Calculated properties

When ZnHfN2 [P3m1, trigonal] is calculated with DD-r2SCANH with spin-orbit coupling, the excess of the least direct gap over the band gap by DD-r2SCANH is 0.37 eV.